Simulation summary

KBa<sub>2</sub>PO (space group #123)
functional: GGA-PBEsol
remark: without LO-TO splitting
highest zone-center phonon frequency: 359 cm⁻¹

K<sub>2</sub>Na<sub>2</sub>PbO<sub>4</sub> (space group #12)
functional: SevenNet-l3i5+D3(BJ) (machine-learned potential)
volume: 17.0 Å³ per atom

Ta<sub>5</sub>Nb<sub>3</sub>Au<sub>2</sub> (space group #38)
functional: DFT-LDA
remark: doubtful: it includes the strain energy of another functional's geometry
formation energy: -0.05 eV per atom

Lu<sub>3</sub>LiAl<sub>2</sub> (space group #123)
functional: GGA-PBEsol
density of states within about 0.2 eV of the Fermi level: 0.471 states/eV per atom
shear modulus (Hill average): 35.27 GPa
Young's modulus (Hill average): 86.37 GPa
elastic constant C11: 79.96 GPa
elastic constant C12: 37.53 GPa
elastic constant C13: 43.05 GPa

TaNbRu (space group I4mm)
functional: HISS
bulk modulus: 260 GPa

TiPtS3Se (space group P3m1), -0.8% biaxial strain in the (0001) plane
functional: r²SCAN+D3(BJ)
strain normal to the (0001) plane: 0.828 %

Y<sub>2</sub>AsPSe<sub>8</sub> (space group #5)
functional: r²SCAN+D3(BJ)
bulk modulus: 37 GPa

CsNa<sub>2</sub>P (space group #59)
functional: PBEsol+D3(BJ)
transverse speed of sound in a polycrystal: 1.823 km/s
elastic Debye temperature: 197.1 K

Tl<sub>4</sub>SSe (space group #12)
functional: r²SCAN+rVV10
remark: without LO-TO splitting
highest zone-center phonon frequency: 177 cm⁻¹

RuRh<sub>3</sub> (space group #187)
functional: RPA@r²SCAN
remark: doubtful: it includes the strain energy of another functional's geometry
formation energy: 0.02 eV per atom

Ba<sub>3</sub>Sn<sub>2</sub>S<sub>7</sub> (space group #139)
functional: GGA-PBEsol
remark: without LO-TO splitting
highest zone-center phonon frequency: 349 cm⁻¹

B2 IrAl, under biaxial strain of +2.25% in the (110) plane, other dimensions fixed
functional: GGA-PBEsol
density of states within about 0.2 eV of the Fermi level: 0.332 states/eV per atom
mean Fermi velocity: 3.352 10⁵ m/s
energy relative to the unstrained cell: 22.50 meV/atom
mean in-plane stress, positive in tension: 11.25 GPa

CuAu<sub>2</sub>AsTe<sub>4</sub> (space group #121)
functional: MACE-MPA-0 (machine-learned potential)
bulk modulus: 42 GPa

Ga<sub>2</sub>PAs (space group #156), under +2.25% shear between [11-20] and [1-100]
functional: HSE06 hybrid DFT
remark: without LO-TO splitting
highest zone-center phonon frequency: 384 cm⁻¹

AlAsO<sub>4</sub> (space group #63), fixed AlPO<sub>4</sub> cell
functional: DD-r²SCANH
calculated band gap: 7.39 eV

YAg4Zn2 (space group I4/mmm)
functional: DFT-LDA
volume: 17.1 Å³ per atom

Ti<sub>3</sub>SnO<sub>8</sub> (space group #21)
functional: CAM-B3LYP
remark: doubtful: it includes the strain energy of another functional's geometry
energy of mixing from TiO2 and SnO2 in the I41/amd structure: 21.12 meV/atom

In<sub>3</sub>Ga<sub>4</sub>P<sub>6</sub>As (space group #160), (0001) in-plane biaxial strain of -3%
functional: HSE06 hybrid DFT
calculated band gap: 1.62 eV

La<sub>4</sub>Se<sub>3</sub>SPo<sub>2</sub> (space group #8)
functional: GGA-PBEsol
mean electron effective mass: 0.60 electron masses

Ti<sub>3</sub>Ir<sub>2</sub>NiInAl<sub>2</sub> (space group #38)
functional: optPBE-vdW
density of states within about 0.2 eV of the Fermi level: 0.346 states/eV per atom

MgCa<sub>2</sub>F<sub>6</sub> (space group #162), -1.5% [0001] uniaxial strain
functional: DFT-LDA
energy relative to the unstrained cell: 0.674 meV/atom
uniaxial stress, positive in tension: -0.761 GPa

Ti<sub>3</sub>VC<sub>2</sub>Sn<sub>2</sub> (space group #156)
functional: MS1
density of states within about 0.2 eV of the Fermi level: 0.538 states/eV per atom

Ba<sub>2</sub>CaZnC<sub>4</sub>O<sub>12</sub> (space group #6)
functional: r2SCAN meta-GGA
lowest optical phonon at the zone centre (negative if imaginary): -68.41 cm⁻¹
mean electronic relative permittivity: 2.855
long-wavelength refractive index (mean over directions): 1.690

Y<sub>6</sub>AlSn (space group #123), fixed Sc<sub>6</sub>AlSn cell
functional: r2SCAN meta-GGA
resistivity from phonons at 300 K (in the basal plane): 54.96 μΩ cm
resistivity from phonons at 300 K (along c): 56.76 μΩ cm
electron-phonon coupling constant λ: 0.863
electrons' mean free path at 300 K: 2.350 nm